DFT results

H interstitial in amorphous Sn-Zn-O (Sn:Zn = 1:2), site mean by HSE06 (relaxed in HSE06) (remark: a learned potential made the glass; not checked against measurements; only 6 of 18 sites gave a value; in r2SCAN it would probably ionise first at some sites) -> lowest single-hop barrier (charge -1, from H on metal to a hydroxyl) 0.86 eV
interstitial molecular N2 in amorphous gallium zinc oxide (Ga:Zn = 1:1), averaged over sites bordering voids by HISS (remark: a learned potential made the glass; not checked against measurements; a lower hop is often missed; one hop doesn't show how mobile it is) -> lowest single-hop barrier (charge 0, N2 moves to another place) 1.63 eV
substitutional H on an O site in amorphous indium tin oxide (In/Sn = 9/1), site mean by hybrid DFT (HSE06) (remark: a learned potential made the glass; not checked against measurements; in r2SCAN it would probably ionise first at most sites) -> lowest single-hop barrier (charge +1, from H on metal to a hydroxyl) 1.35 eV, lowest single-hop barrier (charge +1, H moves among the metals) 1.40 eV
interstitial O in amorphous In-Ga-Zn-O with an In:Ga:Zn atomic ratio of 3:1:2, site mean by hybrid DFT (HSE06) (remark: a learned potential made the glass; not checked against measurements; it may sooner change its charge at most sites; a lower hop is often missed) -> lowest single-hop barrier (charge 0, the O-O bond passes to another pair of O) 1.40 eV
interstitial H in amorphous Al-Sn-Zn-O with an Al:Sn:Zn atomic ratio of 1:2:4, site mean by hybrid DFT (HSE06) (remark: a learned potential made the glass; not checked against measurements; a larger cell would probably lower r2SCAN's barrier at some sites) -> lowest single-hop barrier (charge -1, from H on metal to a hydroxyl) 0.93 eV
interstitial H in amorphous In-Ga-Mg-O with an In:Ga:Mg atomic ratio of 1:1:1, 4-site mean, nearest metal neighbours of the hydroxyl O: 1 In, 2 Mg by hybrid DFT (HSE06) (remark: a learned potential made the glass; not checked against measurements) -> lowest single-hop barrier (charge +1, the proton moves to another O) 1.04 eV
H interstitial in amorphous In-Nb-O (In:Nb = 5:1), 3-site mean, nearest metal neighbours of the hydroxyl O: 2 In, 1 Nb by hybrid DFT (HSE06) (remark: a learned potential made the glass; not checked against measurements) -> lowest single-hop barrier (charge +1, the proton moves to another O) 0.46 eV
an O vacancy in amorphous In-Si-Zn oxide (In:Si:Zn = 3:1:2), mean over sites by HISS (remark: a learned potential made the glass; not checked against measurements) -> lowest single-hop barrier (charge +2, the vacancy moves) 0.82 eV
interstitial O2 molecule in a-InGaZnO of composition In:Ga:Zn = 2:1:2, averaged over sites bordering voids by DD-PBE0 (remark: a learned potential made the glass; not checked against measurements; it may sooner change its charge at most sites; a lower hop is often missed; one hop doesn't show how mobile it is; the sites that gave a value needn't be typical) -> lowest single-hop barrier (charge 0, O2 moves to another place) 1.31 eV
V_O in a-In-Ga-Zn-O (In:Ga:Zn = 2:3:1), mean over 3 sampled sites, local environment of O: 2 In + 2 Ga by hybrid DFT (HSE06) (remark: a learned potential made the glass; not checked against measurements) -> lowest single-hop barrier (charge +2, the vacancy moves) 0.76 eV
interstitial H in amorphous In-Al oxide (In:Al = 2:1), mean over sites by HSE06 (relaxed in HSE06) (remark: a learned potential made the glass; not checked against measurements) -> lowest single-hop barrier (charge +1, the proton moves to another O) 0.68 eV
H interstitial in amorphous Sn-Zn-O (Sn:Zn = 1:1), site mean by HISS (remark: a learned potential made the glass; not checked against measurements; only 5 of 18 sites gave a value; in r2SCAN it would probably ionise first at most sites; a larger cell would probably lower r2SCAN's barrier at some sites) -> lowest single-hop barrier (charge -1, from H on metal to a hydroxyl) 0.93 eV
O_i in a melt-quenched a-InGaZnO4 model, dT/dt = -270 K/ps during the quench, site mean by DFT (r2SCAN) (remark: a learned potential made the glass; not checked against measurements; it may sooner change its charge at some sites; a lower hop is often missed) -> lowest single-hop barrier (charge -2, the spare oxide ion moves on) 0.75 eV
an interstitial N2 molecule in amorphous Ga-Zn oxide (Ga:Zn = 5:1), mean over sites beside voids by HISS (remark: a learned potential made the glass; not checked against measurements; a lower hop is often missed; one hop doesn't show how mobile it is) -> lowest single-hop barrier (charge 0, N2 moves to another place) 1.86 eV
V_O in a-In-Ga-Zn-O (In:Ga:Zn = 1:3:2), mean over 4 sampled sites, local environment of O: 1 In + 2 Ga by hybrid DFT (HSE06) (remark: a learned potential made the glass; not checked against measurements) -> lowest single-hop barrier (charge +2, the vacancy moves) 0.71 eV
H interstitial in amorphous Sn-Zn-O (Sn:Zn = 2:1), mean over 4 sites with 1 Sn and 1 Zn nearby by hybrid DFT (HSE06) (remark: a learned potential made the glass; not checked against measurements; in r2SCAN it would probably ionise first at most sites; a larger cell would probably lower r2SCAN's barrier at some sites) -> lowest single-hop barrier (charge -1, H moves among the metals) 0.76 eV